Task: estimate the optB88-vdW result for NiZr3Si4 [Pm] (at 7.5 GPa).
Answer: density of states at the Fermi level 0.597 states/eV per atom

Task: estimate the rSCAN result for Cs2AuTiF6 [Fm-3m] (at 3 GPa).
Answer: density of states at the Fermi level 0.585 states/eV per atom

Task: estimate the PBE+D3(BJ) result for CdIn2SiO4 [P-3m1] (remark: doubtful).
Answer: density of states at the Fermi level 0.264 states/eV per atom

Task: estimate the rSCAN result for an ultrathin sheet of ReSSe.
Answer: density of states at the Fermi level 0.534 states/eV per atom

Task: estimate the optB86b-vdW result for rock-salt ZrN [Fm-3m].
Answer: density of states at the Fermi level 0.336 states/eV per atom and mean Fermi velocity 10.20 10⁵ m/s

Task: estimate the DFT (LDA) result for Ag2Ga2SSe3 [P3m1] (on the lattice of In2Ga2SSe3) (remark: doubtful).
Answer: density of states at the Fermi level 0.682 states/eV per atom

Q: What does DFT-PBEsol give for AlBP2 [Cm]?
A: The density of states at the Fermi level is 0.177 states/eV per atom.

Task: estimate the r2SCAN+rVV10 result for HfZrN [Cmmm] (-0.8% biaxial strain in the (100) plane).
Answer: density of states at the Fermi level 0.407 states/eV per atom

Q: What does DFT-PBEsol give for Zr3N [R-3c] (-2.25% biaxial strain in the (0001) plane, other dimensions held)?
A: The density of states at the Fermi level is 0.840 states/eV per atom, the energy relative to the unstrained cell is 19.32 meV/atom and the mean in-plane stress, positive in tension is -8.142 GPa.

Q: What does r2SCAN+rVV10+SOC give for PtNiSi2 [P2_1] (at 12 GPa)?
A: The density of states at the Fermi level is 0.162 states/eV per atom.

Task: estimate the DFT (r2SCAN) result for NbTa [Cmmm].
Answer: density of states at the Fermi level 1.336 states/eV per atom, mean Fermi velocity 5.654 10⁵ m/s, shear modulus (Hill average) 50.69 GPa, Young's modulus (Hill average) 139.6 GPa, Poisson's ratio (Hill average) 0.377 and longitudinal speed of sound in a polycrystal 4.508 km/s

Task: estimate the optB88-vdW result for In [Pm-3m].
Answer: density of states at the Fermi level 0.598 states/eV per atom, elastic constant C11 71.31 GPa, elastic constant C12 11.13 GPa and elastic constant C44 -5.11 GPa

Q: What does revPBE+D3(BJ) give for Cu3CdO4 [Pm] (at 15 GPa)?
A: The density of states at the Fermi level is 0.836 states/eV per atom.

Q: What does DFT-PBE give for Mg3Al4 [C2/m]?
A: The density of states at the Fermi level is 0.365 states/eV per atom.

Task: estimate the DFT-PBE result for ZnCu7 [P2/m].
Answer: density of states at the Fermi level 0.284 states/eV per atom

Q: What does DFT-PBEsol give for SnGe [P6_3mc] (at 0.5 GPa)?
A: The density of states at the Fermi level is 0.025 states/eV per atom.